Within HSE06//r²SCAN+rVV10, the removal of one surface atom as ZrBr4(g) on initially bare ZrO<sub>2</sub>(-111) (monoclinic phase), 6.8 O/nm² exchanged, 2 Br in for every O out (cell area 1.33 nm²) (remark: not checked against measurements; a rebuilt layer, which a real surface needn't reach; an upper bound) is found to have a ΔE<sub>rem</sub> (minimum over sites found, any ligands supplied by the surface) of -0.22 eV. The removal of one surface atom as SiCl4(g) on amorphous Si2N2O with 1.7 NH2, 3.4 OH and 3.4 NH per nm², after adsorbing 3.4 HCl per nm² (1.18 nm² cell) was studied in r²SCAN+rVV10 (remark: not checked against measurements; a rebuilt layer, which a real surface needn't reach; an upper bound; one patch of a glass that a learned potential made; the starting surface has a lower form), where its ΔE<sub>rem</sub> (minimum over sites found, any ligands supplied by the surface) equals 6.10 eV. The removal of one surface atom as GeF2(g) on Ge(100)-(2×1) passivated with one Cl per dimer atom, in which 4.7 Cl/nm² have been swapped for F (cell area 1.28 nm²) was studied in r²SCAN+rVV10 (remark: not checked against measurements; an upper bound), where its ΔE<sub>rem</sub> (minimum over sites found, any ligands supplied by the surface) equals 2.64 eV. The removal of one surface atom as TiF4(g) on tetragonal SrTiO<sub>3</sub>(001) with a SrO top layer, initially bare, after 7.4 HF per nm² are adsorbed (cell area 1.21 nm²) was studied in r²SCAN+rVV10 (remark: not checked against measurements; a rebuilt layer, which a real surface needn't reach; an upper bound), where its ΔE<sub>rem</sub> (minimum over sites found, any ligands supplied by the surface) equals 5.79 eV. Within rev-vdW-DF2//r²SCAN+rVV10, the removal of one surface atom as NbCl(g) on NbN(100), initially unterminated, after 5.2 N/nm² were exchanged for 3 Cl each (cell area 0.78 nm²) (remark: not checked against measurements; a rebuilt layer, which a real surface needn't reach; an upper bound; the slab may be too thin) is found to have a ΔE<sub>rem</sub> (minimum over sites found, any ligands supplied by the surface) of 5.60 eV. The removal of one surface atom as Ru(g) on I-covered Ru(10-10) at a coverage of 1.1 I atoms/nm², starting from the clean surface (cell area 0.92 nm²) was studied in rev-vdW-DF2//r²SCAN+rVV10 (remark: not checked against measurements; an upper bound; its electronic state is in doubt; r2SCAN+rVV10's magnetism here may be an artefact), where its ΔE<sub>rem</sub> (minimum over sites found, any ligands supplied by the surface) equals 8.24 eV. The removal of one surface atom as AsCl3(g) on initially clean In<sub>0.5</sub>Ga<sub>0.5</sub>As(110) after adsorption of 11.0 Cl atoms per nm² (cell area 1.46 nm²) was studied in HSE06//r²SCAN+rVV10 (remark: not checked against measurements; a rebuilt layer, which a real surface needn't reach; an upper bound; the alloy is an ordered stand-in), where its ΔE<sub>rem</sub> (minimum over sites found, any ligands supplied by the surface) equals 1.54 eV. Within HSE06//r²SCAN+rVV10, the removal of one surface atom as GaCl3(g) on initially clean GaN(10-10) after adsorption of 8.1 Cl atoms per nm² (cell area 0.99 nm²) (remark: not checked against measurements; a rebuilt layer, which a real surface needn't reach; an upper bound) is found to have a ΔE<sub>rem</sub> (minimum over sites found, any ligands supplied by the surface) of 2.14 eV. The removal of one surface atom as SiF4(g) on initially bare Si0.5Ge0.5(100), with buckled dimers (p(2×2)), after adsorbing 4.9 HF per nm² (1.23 nm² cell) was studied in RPBE//r²SCAN+rVV10 (remark: not checked against measurements; a rebuilt layer, which a real surface needn't reach; an upper bound; one random arrangement of the alloy), where its ΔE<sub>rem</sub> (minimum over sites found, any ligands supplied by the surface) equals 1.19 eV. The removal of one surface atom as TaO2(g) on O-covered Ta(110) at a coverage of 3.3 O atoms/nm², starting from the clean surface (cell area 0.92 nm²) was studied in r²SCAN+rVV10 (remark: not checked against measurements; an upper bound), where its ΔE<sub>rem</sub> (minimum over sites found, any ligands supplied by the surface) equals 10.59 eV. The removal of one surface atom as CCl2(g) on initially bare diamond(100), with symmetric dimers (2×1), after adsorbing 15.8 Cl per nm² (1.01 nm² cell) was studied in r²SCAN+rVV10 (remark: not checked against measurements; a rebuilt layer, which a real surface needn't reach; an upper bound; r2SCAN+rVV10's magnetism here may be an artefact), where its ΔE<sub>rem</sub> (minimum over sites found, any ligands supplied by the surface) equals 6.43 eV. The removal of one surface atom as WF6(g) on F-covered W(100) at a coverage of 15.0 F atoms/nm², starting from the clean surface (cell area 0.80 nm²) was studied in rev-vdW-DF2//r²SCAN+rVV10 (remark: not checked against measurements; an upper bound; r2SCAN+rVV10's magnetism here may be an artefact), where its ΔE<sub>rem</sub> (minimum over sites found, any ligands supplied by the surface) equals 4.64 eV. Within HSE06//r²SCAN+rVV10, the removal of one surface atom as H2O(g) on HF-treated TiO<sub>2</sub> anatase (001) (bare before treatment, 10.9 HF/nm² adsorbed) (cell area 1.28 nm²) (remark: not checked against measurements; a rebuilt layer, which a real surface needn't reach; an upper bound; the starting surface has a lower form) is found to have a ΔE<sub>rem</sub> (minimum over sites found, any ligands supplied by the surface) of 0.50 eV. Within RPBE//r²SCAN+rVV10, the removal of one surface atom as ZnCl2(g) on initially clean a-InGaZnO<sub>4</sub> after O → 2 Cl exchange at 6.0 O sites per nm² (cell area 1.16 nm²) (remark: not checked against measurements; a rebuilt layer, which a real surface needn't reach; an upper bound; one patch of a glass that a learned potential made) is found to have a ΔE<sub>rem</sub> (minimum over sites found, any ligands supplied by the surface) of 0.96 eV. Within RPBE//r²SCAN+rVV10, the removal of one surface atom as H2O(g) on fluorinated monoclinic HfO<sub>2</sub>(001) at 7.6 bridging F per square nanometre, following adsorption of 3.8 HF per square nanometre (cell area 1.05 nm²) (remark: not checked against measurements; an upper bound; the starting surface has a lower form) is found to have a ΔE<sub>rem</sub> (minimum over sites found, any ligands supplied by the surface) of 1.06 eV. Within HSE06//r²SCAN+rVV10, the removal of one surface atom as InI(g) on initially bare InP(110), after adsorbing 5.4 I per nm² (1.47 nm² cell) (remark: not checked against measurements; a rebuilt layer, which a real surface needn't reach; an upper bound) is found to have a ΔE<sub>rem</sub> (minimum over sites found, any ligands supplied by the surface) of 2.12 eV. The removal of one surface atom as CoCl2(g) on initially bare Co(0001), after adsorbing 6.3 Cl per nm² (0.63 nm² cell) was studied in RPBE//r²SCAN+rVV10 (remark: not checked against measurements; an upper bound), where its ΔE<sub>rem</sub> (minimum over sites found, any ligands supplied by the surface) equals 3.90 eV. The removal of one surface atom as LaBr3(g) on hexagonal La<sub>2</sub>O<sub>3</sub>(0001) surface, bare to begin with, after 3.3 O per nm² were each replaced by 2 Br (cell area 1.20 nm²) was studied in HSE06//r²SCAN+rVV10 (remark: not checked against measurements; a rebuilt layer, which a real surface needn't reach; an upper bound), where its ΔE<sub>rem</sub> (minimum over sites found, any ligands supplied by the surface) equals 4.89 eV. Within rev-vdW-DF2//r²SCAN+rVV10, the removal of one surface atom as SiBr4(g) on initially bare Si(111), with adatoms and rest atoms (2×2), after adsorbing 2.6 Br per nm² (1.53 nm² cell) (remark: not checked against measurements; an upper bound) is found to have a ΔE<sub>rem</sub> (minimum over sites found, any ligands supplied by the surface) of 4.91 eV. The removal of one surface atom as Ir(g) on O-covered Ir(100) at a coverage of 13.6 O atoms/nm², starting from the clean surface (cell area 1.18 nm²) was studied in rev-vdW-DF2//r²SCAN+rVV10 (remark: not checked against measurements; an upper bound), where its ΔE<sub>rem</sub> (minimum over sites found, any ligands supplied by the surface) equals 9.84 eV. Within HSE06//r²SCAN+rVV10, the removal of one surface atom as H2O(g) on H-covered rutile SnO<sub>2</sub>(110) at 6.2 H/nm², starting from the bare surface (cell area 1.29 nm²) (remark: not checked against measurements; a rebuilt layer, which a real surface needn't reach; an upper bound; electrons probably enter the slab's conduction band, so it's sensitive to the cell and method; sensitive to the slab's thickness) is found to have a ΔE<sub>rem</sub> (minimum over sites found, any ligands supplied by the surface) of 0.52 eV. The removal of one surface atom as Cu(g) on F-covered Cu(100) at a coverage of 7.9 F atoms/nm², starting from the clean surface (cell area 1.01 nm²) was studied in r²SCAN+rVV10 (remark: not checked against measurements; an upper bound), where its ΔE<sub>rem</sub> (minimum over sites found, any ligands supplied by the surface) equals 4.27 eV. Within rev-vdW-DF2//r²SCAN+rVV10, the removal of one surface atom as VCl4(g) on VN(100), initially unterminated, after 3.0 N/nm² were exchanged for 3 Cl each (cell area 0.67 nm²) (remark: not checked against measurements; a rebuilt layer, which a real surface needn't reach; an upper bound; its electronic state is in doubt) is found to have a ΔE<sub>rem</sub> (minimum over sites found, any ligands supplied by the surface) of 2.16 eV. Within r²SCAN+rVV10, the removal of one surface atom as CO2(g) on initially unpassivated 4H-SiC(11-20) with 29.8 nm⁻² adsorbed O (cell area 1.07 nm²) (remark: not checked against measurements; a rebuilt layer, which a real surface needn't reach; an upper bound) is found to have a ΔE<sub>rem</sub> (minimum over sites found, any ligands supplied by the surface) of 0.03 eV.